Calculated properties

gaseous IrFCl3, name: trichlorofluoroiridium by ωB97X-D3(BJ) -> maximum Cl-Ir-F angle 179 °